Computed values

[DFT-HSE06] ordered Hf₀.₅Zr₀.₅O₂ [P2₁], Ag in an interstitial position (Agᵢ), alloy with ordered site occupancies (remark: a lower state may be missing; the carriers may be the host's own; less sure for a partly filled d or f shell; the host's gap may be too narrow; the guest may have taken a host atom's site; this method missed its lab check): E(+1/-1) - E_VBM = 4.34 eV, E_CBM - E(+1/-1) = 1.39 eV
[DFT-r2SCAN] Si(100)-(2×1), with one Br on each dimer atom, one impact of a neutral 25 eV Br atom, incident along the normal, on a line that passes 0.93 Å from Br 2.1 Å above the top and 0.70 Å from Si at the top, slab at 0 K, at the moment of the greatest force on the projectile (remark: not checked against measurements; one trajectory, not a mean): potential energy referenced to the undisturbed surface and a distant projectile = 9.01 eV
[DFT-r2SCAN] bixbyite scandia, C in an interstitial position (Cᵢ) (remark: this charge state isn't settled): Bader charge on C for defect charge state q = -1 = -0.50 e, Bader charge on C for defect charge state q = -2 = -0.90 e
[rev-vdW-DF2//r²SCAN+rVV10] bare anatase TiO₂(001) surface, etch step *TiCl3 + HCl(g) → *TiCl3-Cl + H (on 1 Cl) (HCl splitting its H-Cl bond; once the site has reacted with 3 HCl), 1.28 nm² supercell (remark: not checked against measurements; other bonds change too; the product isn't quite the equation's; the surface is metastable, as it has a lower form): energy of reaction, separated reactants to product = -0.61 eV
[DFT-HSE06] InAl7N8 [Cm], Nb on Al's site, an ordered alloy, on the 4b site with 4 N neighbours at a mean 1.90 Å, with the pure elements as reservoirs (remark: a hybrid suits this metal reservoir poorly; not checked against measurements): formation energy (E_F = E_g/2) = 2.09 eV, lowest-formation-energy charge state at midgap = 2 e, E_form at the VBM (q = +2) = -2.45 eV, E_form at the VBM (q = +1) = 0.11 eV, E_form at the VBM (q = 0) = 3.51 eV
[DFT-r2SCAN] single interstitial Be atom in a-MoN, atom relaxed after insertion at the largest voids, unweighted mean over sites (remark: this method missed its lab check; a learned potential made the glass; single hops understate the barrier to diffusion): lowest single-hop migration barrier = 0.78 eV
[PBEsol on HSE06 geometries] alpha-aluminum oxide, Hg substitutional on Al (Hg_Al), charge +1, spin 1, about C3 symmetry, nucleus: O with 4 Al at 1.86 to 1.98 Å, 4.74 Å from the atom with the most spin, mean of 3 alike: Fermi contact hyperfine coupling a_iso of ¹⁷O = -1.89 MHz, axial component of the ¹⁷O hyperfine tensor, (A∥ − A_iso)/2 = -2.76 MHz, nuclear quadrupole coupling constant of ¹⁷O = 1.92 MHz, Voronoi spin population of the atom = 0.033 electrons
[r²SCAN+rVV10] polar orthorhombic (Pca21) HfO2 with Sc on 9.38% of the cation sites and V on 9.38% of the cation sites, stress-free, one quasi-random Hf26Sc3V3O64 cell: effective CN of O = 3.1, average bond length of O = 2.076 Å